HSE06 gives MoCu4 (I4/m) a computed Eg of 0.00 eV. PBEsol predicts that Ba2Sr2Ag (P4/mmm) has a computed Eg of 0.00 eV.